First-principles data

## SnSi4C5 (P3m1)
RPBE results
computed lowest direct bandgap: 2.218 eV

## PbS2O5 (P21/c), +3% biaxial strain in the (001) plane, other dimensions held
TPSS results
computed lowest direct bandgap: 3.909 eV

## Sc5Al3N8 (R-3m)
DFT-r2SCAN results
computed lowest direct bandgap: 1.956 eV

## Hf2S3Se, atomically thin sheet
HSE06@PBE results
computed lowest direct bandgap: 1.937 eV

## KFeSe2 (C2/c)
DFT-PBE results
computed lowest direct bandgap: 0.580 eV

## YAlO3 (R32), at 4 GPa
DFT-HSE06 results
computed lowest direct bandgap: 6.089 eV

## NaYF4 (R-3m)
DFT-PBE results
computed lowest direct bandgap: 6.789 eV

## NaH4BO4 (P2_1/c), at 1 GPa
PBE0@PBE results
computed lowest direct bandgap: 7.899 eV